First-principles data

hydroxylated monoclinic ZrO2(-111) facet bearing 4.5 bridging OH groups per square nanometer, reaction MoCl5 → MoCl4* + Cl* at a full inhibitor layer of acetylacetone (enol) (bound by Hacac + OH* → C5H7O2* + H2O; 3.0 per nm²), slab cell with a surface area of 1.33 nm²
functional: HSE06-D3(BJ)//r2SCAN+rVV10
remark: not checked against measurements
reaction energy with the products still adsorbed, referenced to the separated reactants: -0.37 eV

clean GaAs(001)-β2(2×4), reaction AsH3(g) → AsH2* + H* (dissociative adsorption) at the two atoms of one dimer (bare As and bare As), topmost dimer, cell area 2.55 nm²
functional: rev-vdW-DF2//r2SCAN+rVV10
remark: not checked against measurements
energy change on going from the separated reactants to the product: 1.08 eV